Calculated properties

Crystal; Case; Theory; Remark; Activation barrier from the adsorbed reactant [eV]
Rh(cod)(Cp)* → Rh(cyclo[CCH2CH2CHCHCH2CH2CH])(Cp)* + H* on Rh(211); cod: 1,5-cyclooctadiene; rev-vdW-DF2; "this method missed its lab check; an adsorbate's ring lies on the surface, and has nearly left its metal"; 0.34
the reaction Ir(hfac)(CO)2* → Ir(hfac)(CO)* + CO* on Ir(111) precovered with 7.4 Si per nm²; 1.61 nm² cell, hfac: hexafluoroacetylacetonate; r2SCAN+rVV10//rev-vdW-DF2; "the same calculation in rev-vdW-DF2 missed its lab check on clean surfaces' barriers; the surface itself rearranges; the barrier may be too high, as the path starts above the reactants' lowest state"; 1.86